r2SCAN gives GaAlSb2 [P-4m2] a magnetic moment of 0.00 μB/atom.
r2SCAN predicts that Cu4SnZn3 [Im-3m] has a bulk modulus B_0 of 121 GPa.
Boltzmann equation in r2SCAN+U gives AlIr8O48Rh3V12 [C2/m] (temperature: 300, grain: 50) a mean relative phonon linewidth at 300 K (BTE, r2SCAN+U) of 0.77 %.
r2SCAN+rVV10 predicts that the As2PbTe4 (10-1) surface [P21/m] has a surface energy per unit area of 0.27 J/m^2.